## adsorbed TaI<sub>2</sub> + adsorbed H → adsorbed TaI + adsorbed HI on Si-terminated TaSi<sub>2</sub>(10-12)
rev-vdW-DF2 results
d<sub>TS</sub>(Ta-I), breaking bond: 4.82 Å
I-H separation at the saddle point for the nascent bond: 1.76 Å
rigid-slab imaginary frequency at the first-order saddle point, given as a positive number: 32 cm^-1
net charge on the adsorbate at the saddle point (Bader partitioning): 0.37 e
E<sub>ZPE</sub>(TS) − E<sub>ZPE</sub>(IS): -0.07 eV

## bond scission in Ta(HI)(NH)I* to give Ta(NH)I* and HI* on the N-terminated ε-TaN(10-11) slab
rev-vdW-DF2 results
d<sub>TS</sub>(Ta-I), breaking bond: 3.33 Å
rigid-slab imaginary frequency at the first-order saddle point, given as a positive number: 33 cm^-1
net charge on the adsorbate at the saddle point (Bader partitioning): -0.53 e
E<sub>ZPE</sub>(TS) − E<sub>ZPE</sub>(IS): 0.00 eV

## TaI<sub>4</sub>_ads → TaI<sub>3</sub>_ads + I_ads on aluminum-terminated Al<sub>3</sub>Ta(110)
rev-vdW-DF2 results
d<sub>TS</sub>(Ta-I), breaking bond: 3.54 Å
rigid-slab imaginary frequency at the first-order saddle point, given as a positive number: 45 cm^-1
net charge on the adsorbate at the saddle point (Bader partitioning): -1.88 e
E<sub>ZPE</sub>(TS) − E<sub>ZPE</sub>(IS): -0.01 eV